DFT results

Formula; Case; Method; Remark; Result
initially bare Si(100), with buckled dimers (p(2×2)), then modified (added Cl: 6.8 per nm²); recoil ejection of SiCl from the surface, kick along the outward normal to the group SiCl as a whole, which has 3 Si-Si bonds to the surface and whose Si lies 1.94 Å below the highest atom, 1.18 nm² cell at 0 K; r2SCAN meta-GGA; this method missed its lab check on differences between elements' cohesive energies; ΔE for removal of neutral SiCl to infinity (all atoms frozen) 6.24 eV
H-passivated Si0.5Ge0.5(100)-2×1 (one H on every dimer atom) after an uptake of 0.8 HCl/nm²; recoil ejection of Cl from the surface, outermost Cl coordinated to 1 Si of the surface, kicked straight out along the normal, lateral cell area 1.22 nm², 0 K; r2SCAN meta-GGA; not checked against measurements; E_removal (neutral Cl to infinite separation, unrelaxed) 4.15 eV
α-cristobalite SiO2(101) with 4.9 single silanols per nm²; recoil ejection of H from the surface, outermost H coordinated to 1 O of the surface, kicked straight out along the normal, lateral cell area 1.63 nm², 0 K; RPBE on r²SCAN geometries; not checked against measurements; E_removal (neutral H to infinite separation, unrelaxed) 5.35 eV
β-phase Si3N4(0001) functionalized with 6.0 OH nm⁻² and 6.0 NH nm⁻²; recoil ejection of OH from the surface, kick along the outward normal to the group OH as a whole, which has 1 O-Si bond to the surface and whose O is outermost, 1.50 nm² cell at 0 K; r²SCAN+rVV10 on r²SCAN geometries; not checked against measurements; ΔE for removal of neutral OH to infinity (all atoms frozen) 6.02 eV
fluorinated α-Al2O3(0001), with 15.3 bridging F per nm²; recoil ejection of O from the surface, PKA: O with 4 O–Al bonds to the surface, depth from topmost atom: 2.07 Å, direction: outward normal, cell: 1.37 nm², temperature: 0 K; HSE06 on r²SCAN geometries; not checked against measurements; E_removal (neutral O to infinite separation, unrelaxed) 9.94 eV
surface obtained by adding 2.8 Cl atoms per nm² to the bare (100) face of TiN; recoil ejection of Cl from the surface, outermost Cl coordinated to 1 Ti of the surface, kicked straight out along the normal, lateral cell area 0.71 nm², 0 K; r²SCAN+rVV10 on r²SCAN geometries; not checked against measurements; E_removal (neutral Cl to infinite separation, unrelaxed) 4.50 eV
surface obtained by adding 13.7 H atoms per nm² to bare Cu(111); recoil ejection of Cu from the surface, kick along the outward normal to the Cu atom, which has 9 Cu-Cu and 3 Cu-H bonds to the surface and lies 0.79 Å below the highest atom, 0.66 nm² cell at 0 K; PBEsol on r²SCAN geometries; the same calculation in r2SCAN missed its lab check on differences between elements' cohesive energies; E_removal (neutral Cu to infinite separation, unrelaxed) 5.52 eV